[PBEsol] α-cristobalite SiO2(101) surface with 4.9 single silanol groups per nm², band of the O-H stretch of hydrogen-bonded OH bonded to Si (the highest in wavenumber of 3 such; one mode per cell) at the reacting site after the step O-SiMe3* + Sn(NMe2)4 → O-Sn(NMe2)3* + SiMe3(NMe2) (earlier: SiMe3(NMe2) binds at O-H and loses NMe2 as HNMe2), 1.6 nm² cell (remark: such values missed their lab check in r2SCAN+rVV10; the product may have lower forms): harmonic normal-mode frequency = 3308 cm-1
[HSE06] ferroelectric orthorhombic hafnium(IV) oxide, (C_{O} + Si_{Hf}) complex, charge +1, spin 1/2, on the O site with 4 Hf at a mean 2.18 Å, about C1 symmetry, nucleus: C with 1 O at 1.43 Å, 1 Si at 1.85 Å and 2 Hf at 2.35 to 2.82 Å, part of the defect and with the most spin (remark: the electron may be partly the host's own): isotropic HFCC for ¹³C = 91.4 MHz, b(¹³C) (where A∥ = a + 2b) = 69.0 MHz, net spin within the atom's Voronoi cell = 0.725 electrons, s-projected spin magnetization within the atom's PAW sphere = 0.026 electrons, p-projected spin magnetization within the atom's PAW sphere = 0.369 electrons